DFT results

1. ScAuSn (P63mc), (10-10) surface, 15.7 Å film: r2SCAN meta-GGA mean distance to the nearest neighbour 2.773 Å, distance between the film's outermost nuclei 14.74 Å, shortest distance between two atoms 2.714 Å
2. Pt₃S₂Se₂Te₂ (No. 156), P-for-S substitution (site 2 of 2), site fraction 1/8: r²SCAN+SOC (remark: doubtful: it includes the strain energy of another functional's geometry) substitution energy 0.10 eV
3. MgGaAlS₃Se (No. 8): GGA-PBEsol formation energy -0.99 eV per atom
4. HCdOF (Pmn21): HSE06 hybrid DFT volume 11.6 Å³ per atom